[DFT (r2SCAN)] U2O2S [P-3m1]: theoretical band gap = 0.0 eV
[hybrid DFT (HSE06)] sodium scandium selenide NaScSe₂ [R3̄m, no. 166]: theoretical band gap = 2.2 eV
[r²SCAN+U] NaFe5O8 [F-43m]: theoretical band gap = 1.6 eV
[hybrid DFT (HSE06)] cesium lutetium telluride CsLuTe₂ [P6₃/mmc, no. 194]: theoretical band gap = 2.0 eV
[HSE06+D3] alpha-INTi: theoretical band gap = 0.5 eV
[hybrid DFT (HSE06)] intermetallic Sr₂HgSn [Fm3̄m, no. 225]: theoretical band gap = 0.5 eV
[an optimally tuned hybrid with spin-orbit coupling] LaSeBr [P21/c]: theoretical band gap = 3.8 eV
[hybrid DFT (HSE06)] rubidium sodium lutetium bromide Rb₂NaLuBr₆ [P2₁/c, no. 14]: theoretical band gap = 5.8 eV
[hybrid DFT (HSE06)] Nd₂O₄ [C2/m, no. 12] (remark: 4f levels left out): theoretical band gap = 5.3 eV
[DFT (r2SCAN)] lead gallium osmium oxide Pb₂GaOsO₆ [C2/m, no. 12]: theoretical band gap = 0.8 eV
[r²SCAN+U] FeO₄P [C2, no. 5]: theoretical band gap = 3.1 eV
[r²SCAN+U] NaFe11O16 [Cm]: theoretical band gap = 0.9 eV
[DFT-PBE] scandium nickel silicide Sc₆NiSi₃ [Pmmm, no. 47], spin-unpolarized: theoretical band gap = 0.0 eV
[r²SCANh] thallium actinium selenide TlAcSe₂ [R3̄m, no. 166]: theoretical band gap = 2.7 eV
[DD-r²SCANH with spin-orbit coupling] potassium lithium niobium oxide KLi₂NbO₄ [Ama2, no. 40]: theoretical band gap = 7.9 eV
[r²SCAN+rVV10] SSeZn₂ [P4̄m2, no. 115]: theoretical band gap = 2.1 eV